* clean Cu(111), surface Cu atom (bonded to 9 Cu, and to O of the adsorbate; 0.1 Å above the adsorbate-free surface's top heavy atom; one of 2 alike) beside intact adsorbed Si(nPr)(OMe)3, adsorbed at an areal density of 0.67/nm²: PBEsol ΔSCF on r2SCAN+rVV10 geometries (remark: its lab check passed, but had no case like this) Cu 2p3/2 binding energy (referenced to the Fermi level, calibrated to one measured line) 932.46 eV, Cu 2p3/2 relative binding energy (substrate line set to zero) -0.35 eV